Calculated properties

clean (110) surface of tungsten, O atom (in C4H10AlO; bonded to C and Al, and to W of the surface) of the adsorbed product of the step AlMe2(OiPr) → AlMe(OiPr)* + Me*, surface coverage 0.88 nm⁻² by PBEsol ΔSCF on r2SCAN+rVV10 geometries (remark: its lab check passed, but had no case like this; the product may have lower forms) => BE(O 1s) relative to the Fermi edge with single-line experimental calibration 531.82 eV
bare β-Ga2O3(010), O atom (bonded to C, and to 2 Ga of the surface) of intact adsorbed HCOOH, coverage 0.73 per nm² by HSE06 ΔSCF on r2SCAN+rVV10 geometries (remark: its lab check passed, but had no case like this; the surface is metastable, as it has a lower form; at best metastable, as a reacted form is lower; a bond of the surface opens) => EB(O 1s) (adsorbate-free surface E_vac = 0, calibrated to one experimental line) 537.41 eV, O 1s binding energy shift relative to the substrate peak 1.12 eV
hydroxylated alpha-phase Al2O3 (0001) with 15.3 × 10¹⁴ bridging OH groups per cm², surface O atom (bonded to 2 Al, and to W of the adsorbate; accepting an H bond from O; level with the adsorbate-free surface's top heavy atom; one of 2 alike) beside the adsorbed product of the step O-H* + O-WF5* → (O)2WF4* + HF (earlier: WF6 binds at O-H and loses F as HF), surface coverage 0.73 nm⁻² by PBEsol ΔSCF on r2SCAN+rVV10 geometries (remark: its lab check passed, but had no case like this; the product may have lower forms) => EB(O 1s) (adsorbate-free surface E_vac = 0, calibrated to one experimental line) 534.81 eV, O 1s binding energy shift relative to the substrate peak 0.47 eV
hydroxylated monoclinic ZrO2(001), with 7.5 bridging OH per nm², surface O atom (bonded to 2 Zr, and to Al of the adsorbate; accepting an H bond from O; 0.2 Å below the adsorbate-free surface's top heavy atom) beside the adsorbed product of the step O-H* + AlEt3 → O-AlEt2* + C2H6, coverage 0.93 per nm² by r2SCAN ΔSCF on r2SCAN+rVV10 geometries (remark: its lab check passed, but had no case like this; the product may have lower forms) => EB(O 1s) (adsorbate-free surface E_vac = 0, calibrated to one experimental line) 535.23 eV, O 1s binding energy shift relative to the substrate peak 0.21 eV, initial-state part of BE(O 1s) − BE(substrate O 1s) -0.16 eV, O 1s core-level shift from the substrate line (final-state part only) 0.37 eV
HfO2(001) (monoclinic, clean surface), surface O atom (bonded to 2 Hf, and to Si of the adsorbate; level with the adsorbate-free surface's top heavy atom) beside intact adsorbed SiF4, surface coverage 0.95 nm⁻² by PBEsol ΔSCF on r2SCAN+rVV10 geometries (remark: its lab check passed, but had no case like this; the surface is metastable, as it has a lower form; at best metastable, as a reacted form is lower; a bond of the surface opens) => EB(O 1s) (adsorbate-free surface E_vac = 0, calibrated to one experimental line) 537.46 eV, O 1s binding energy shift relative to the substrate peak 1.28 eV
SiO2(101) (α-cristobalite, single SiOH: 4.9 nm⁻²), surface O atom (bonded to Si, and to V of the adsorbate; 0.3 Å below the adsorbate-free surface's top heavy atom) beside the adsorbed product of the step O-VCl3* + NH3 → O-VCl2(NH2)* + HCl (earlier: VCl4 binds at O-H and loses Cl as HCl), surface coverage 0.61 nm⁻² by r2SCAN ΔSCF on r2SCAN+rVV10 geometries (remark: its lab check passed, but had no case like this; the product may have lower forms) => EB(O 1s) (adsorbate-free surface E_vac = 0, calibrated to one experimental line) 537.34 eV, O 1s binding energy shift relative to the substrate peak -0.63 eV, initial-state part of BE(O 1s) − BE(substrate O 1s) 0.34 eV, O 1s core-level shift from the substrate line (final-state part only) -0.97 eV
clean (111) surface of aluminum, O atom (bonded to 3 Al of the surface) of reacted CO2 (split into O (on Al) and CO (on Al)), surface coverage 0.91 nm⁻² by r2SCAN ΔSCF on r2SCAN+rVV10 geometries (remark: its lab check passed, but had no case like this; other products may be lower) => BE(O 1s) relative to the Fermi edge with single-line experimental calibration 530.89 eV
clean (100) facet of the cubic polymorph of TaN (distorted structure), O atom (bonded to H and C, and to Ta of the surface) of intact adsorbed CF3COOH, surface coverage 0.65 nm⁻² by RPBE ΔSCF on r2SCAN+rVV10 geometries (remark: its lab check passed, but had no case like this; the thin slab distorts; the surface is metastable, as it has a lower form; the slab is probably too thin, so it may be 0.4 eV off) => BE(O 1s) relative to the Fermi edge with single-line experimental calibration 533.21 eV
hydroxylated hexagonal La2O3(0001), with 10.0 OH per nm², surface O atom (bonded to H and 3 La, and to Zr of the adsorbate; donating an H bond to O; 0.1 Å below the adsorbate-free surface's top heavy atom) beside the adsorbed product of the step O-Zr(NMe2)3* + H2O → O-Zr(NMe2)2(OH)* + HNMe2 (earlier: Zr(NMe2)4 binds at O-H and loses NMe2 as HNMe2), coverage 0.83 per nm² by HSE06 ΔSCF on r2SCAN+rVV10 geometries (remark: its lab check passed, but had no case like this; one of several forms of this termination; the surface is metastable, as it has a lower form; the product may have lower forms; a little less sure, as it converged slowly) => EB(O 1s) (adsorbate-free surface E_vac = 0, calibrated to one experimental line) 534.11 eV
AlN(0001) surface with 3/4 of the topmost Al atoms terminated by OH and the remaining 1/4 by H2O, surface O atom (bonded to Al, and to B of the adsorbate; level with the adsorbate-free surface's top heavy atom) beside intact adsorbed BCl3, surface coverage 1.00 nm⁻² by r2SCAN ΔSCF on r2SCAN+rVV10 geometries (remark: its lab check passed, but had no case like this; the slab has an unscreened polarization field; the surface is metastable, as it has a lower form; the slab's own field lowers the top's lines by roughly 0.55 eV against the substrate's; a bond of the surface opens) => EB(O 1s) (adsorbate-free surface E_vac = 0, calibrated to one experimental line) 535.76 eV
hydroxylated MgO(111), with 13.1 bridging OH per nm², O atom (in C5H5MgO3; bonded to C and O; one of 2 alike) of the adsorbed product of the step O-Mg(C5H5)* + O3 → O-Mg(C5H5O3)* (earlier: MgCp2 binds at O-H and loses Cp as CpH), coverage 1.09 per nm² by PBEsol ΔSCF on r2SCAN+rVV10 geometries (remark: its lab check passed, but had no case like this; the product may have lower forms; less sure, as electrons probably drifted into a level that the hole pulls down) => EB(O 1s) (adsorbate-free surface E_vac = 0, calibrated to one experimental line) 536.22 eV, O 1s binding energy shift relative to the substrate peak 3.86 eV
bare rutile-phase TiO2 (110) substrate, surface O atom (bonded to H and 2 Ti; level with the adsorbate-free surface's top heavy atom) beside reacted acetic acid (split into C2H3O2 (on Ti) and H (on O)), surface coverage 0.87 nm⁻² by HSE06 ΔSCF on r2SCAN+rVV10 geometries (remark: other products may be lower) => EB(O 1s) (adsorbate-free surface E_vac = 0, calibrated to one experimental line) 537.42 eV, O 1s binding energy shift relative to the substrate peak 1.28 eV
fluorinated wurtzite ZnO(10-10), with 11.9 F per nm², surface O atom (bonded to 4 Zn; 1.7 Å below the adsorbate-free surface's top heavy atom) beside reacted hexafluoroacetylacetone (enol) (split into C5HF6O2 (on Zn) and H (on O)), coverage 0.75 per nm² by HSE06 ΔSCF on r2SCAN+rVV10 geometries (remark: its lab check passed, but had no case like this; the surface is metastable, as it has a lower form; other products may be lower) => EB(O 1s) (adsorbate-free surface E_vac = 0, calibrated to one experimental line) 537.00 eV, O 1s binding energy shift relative to the substrate peak -0.24 eV
TiN(111), with a full layer of O in the places of the next N, and H on one O in three, surface O atom (bonded to 3 Ti, and to Zn of the adsorbate; 0.1 Å below the adsorbate-free surface's top heavy atom; one of 3 alike) beside the adsorbed product of the step O-H* + ZnEt2 → O-ZnEt* + C2H6, coverage 1.08 per nm² by RPBE ΔSCF on r2SCAN+rVV10 geometries (remark: its lab check passed, but had no case like this; an idealized termination; the product may have lower forms) => BE(O 1s) relative to the Fermi edge with single-line experimental calibration 530.25 eV
β-Si3N4(0001) with 6.0 Si-H and 6.0 NH per nm², O atom (in HO2; bonded to H and O; donating an H bond to N) of reacted O2 (turned into HO2 (with H from the slab, on Si)), surface coverage 0.67 nm⁻² by HSE06 ΔSCF on r2SCAN+rVV10 geometries (remark: its lab check passed, but had no case like this; other products may be lower; less sure, as electrons probably drifted into a level that the hole pulls down) => EB(O 1s) (adsorbate-free surface E_vac = 0, calibrated to one experimental line) 537.63 eV
bare Cu(100), O atom (bonded to H and C, and to Cu of the surface; donating an H bond to O) of intact adsorbed hexafluoroacetylacetone (enol), coverage 0.99 per nm² by r2SCAN ΔSCF on r2SCAN+rVV10 geometries (remark: its lab check passed, but had no case like this) => BE(O 1s) relative to the Fermi edge with single-line experimental calibration 532.45 eV
a-ZrO2 between platinum (111) contacts, O atom (bonded to 3 Zr at 2.04 to 2.16 Å; 4.5 Å into the amorphous ZrO2 from the electrode's outer plane) in a stack by r2SCAN ΔSCF (remark: atoms' shifts narrowly missed their lab check; one small model of the interface; the oxide's binding energies are probably too high) => O 1s CEBE (zero at EF, scale calibrated to one measured line) 529.23 eV
Si(100)-(2×1) slab with one OH at the same end of every dimer in a row and one H at the opposite end, surface O atom (bonded to H, and to Si of the adsorbate; donating an H bond to O; 1.5 Å above the adsorbate-free surface's top heavy atom) beside reacted SiH2 (turned into H3OSi (with OH from the slab, on Si)), surface coverage 0.85 nm⁻² by PBEsol ΔSCF on r2SCAN+rVV10 geometries (remark: its lab check passed, but had no case like this; the surface is metastable, as it has a lower form; other products may be lower) => EB(O 1s) (adsorbate-free surface E_vac = 0, calibrated to one experimental line) 536.25 eV
amorphous InGaZnO4 surface at a coverage of 6.9 OH per nm², surface O atom (bonded to Ga and In, and to Sn of the adsorbate; 0.3 Å below the adsorbate-free surface's top heavy atom) beside the adsorbed product of the step O-SnBr3* + H2O → O-SnBr2(OH)* + HBr (earlier: SnBr4 binds at O-H and loses Br as HBr), surface coverage 0.86 nm⁻² by PBEsol ΔSCF on r2SCAN+rVV10 geometries (remark: its lab check passed, but had no case like this; one small patch, and a learned potential made the glass; the surface is metastable, as it has a lower form; the product may have lower forms) => EB(O 1s) (adsorbate-free surface E_vac = 0, calibrated to one experimental line) 535.33 eV, O 1s binding energy shift relative to the substrate peak 0.69 eV
clean (111) surface of rhodium, O atom (in CO; bonded to C; one of 2 alike) of the adsorbed product of the step Co(C5H5)(CO)* → Co(C5H5)* + CO* (earlier: CoCp(CO)2 dissociates at its bond to CO), surface coverage 1.01 nm⁻² by RPBE ΔSCF on r2SCAN+rVV10 geometries (remark: its lab check passed, but had no case like this; may be in another magnetic state; the product may have lower forms) => BE(O 1s) relative to the Fermi edge with single-line experimental calibration 530.42 eV
Ir(111) with one fcc-bound O atom per four top-layer Ir atoms (2×2 periodicity), surface O atom (bonded to Ir, and to W of the adsorbate; 0.8 Å above the adsorbate-free surface's top heavy atom) beside intact adsorbed WOCl4, surface coverage 0.98 nm⁻² by PBEsol ΔSCF on r2SCAN+rVV10 geometries (remark: its lab check passed, but had no case like this; partly dissociated, with a bond stretched by over 18%; at best metastable, as a reacted form is lower; a bond of the surface opens) => BE(O 1s) relative to the Fermi edge with single-line experimental calibration 530.21 eV